Q: What does HSE06-D3(BJ)//r²SCAN+rVV10 give for the reaction [C2H3O2]* + HfCp(OMe)3 → OMe* + [C2H3O2]Hf(C5H5)(OMe)2* (HfCp(OMe)3 = (cyclopentadienyl)trimethoxohafnium) at a full inhibitor layer of acetic acid (bound by AcOH + OH* → C2H3O2* + H2O; 6.7 per nm²), less one molecule per cell, on amorphous HfO2 with 6.7 OH per nm² (1.19 nm² cell) (remark: not checked against measurements; a higher saddle may lie on the way; an unconfirmed saddle; one patch of a glass that a learned potential made)?
A: The ETS relative to the separated reactants is 0.48 eV and the transition-state energy relative to the adsorbed state is 1.31 eV.

Q: What does ωB97M-V//r²SCAN+rVV10 give for the reaction O-H* + Al(iBu)3 → O-Al(iBu)2* + isobutane (Al(iBu)3 = triisobutylaluminium) at a full inhibitor layer of (dimethylamino)trimethylsilane (bound by SiMe3(NMe2) + H* → SiC3H9* + C2H7N; 2.8 per nm²) on amorphous SiO₂ surface with an OH density of 4.1 nm⁻² (simulation cell cross-section 1.45 nm²) (remark: not checked against measurements; one patch of a glass that a learned potential made; the slab has a lower form)?
A: The ETS relative to the separated reactants is 0.87 eV, the transition-state energy relative to the adsorbed state is 1.70 eV, the transition-state energy difference between the inhibited and uninhibited surfaces (inhibited − uninhibited, each at its best site) is 1.81 eV, the ΔEr for forming the adsorbed products from the non-interacting reactants is -2.14 eV and the energy of the separated products relative to the separated reactants is -1.68 eV.

Task: estimate the r²SCAN+rVV10 result for the reaction HfCl4 → HfCl3* + Cl* at a full inhibitor layer of octylphosphonic acid (bound by OctPO3H2 → PC8H18O3* + ½ H2; 5.4 per nm²), less one molecule per cell, on bare Cu(111) surface (simulation cell cross-section 1.48 nm²) (remark: not checked against measurements; from a constrained structure, not a true saddle; the inhibitors move aside, over an unknown barrier; the reference layer relaxed to a lower form; the top may be a constrained point on the way into the layer).
Answer: ETS relative to the separated reactants 1.02 eV and transition-state energy difference between the inhibited and uninhibited surfaces (inhibited − uninhibited, each at its best site) 2.14 eV

Task: estimate the optB88-vdW//r²SCAN+rVV10 result for the reaction HfCl4 → HfCl3* + Cl* at a full inhibitor layer of aniline (bound by aniline → aniline*; 1.3 per nm²) on bare Ir(111) surface (simulation cell cross-section 1.59 nm²) (remark: not checked against measurements).
Answer: ETS relative to the separated reactants -2.17 eV, transition-state energy relative to the adsorbed state 0.35 eV, transition-state energy difference between the inhibited and uninhibited surfaces (inhibited − uninhibited, each at its best site) -0.87 eV and ΔEr for forming the adsorbed products from the non-interacting reactants -2.59 eV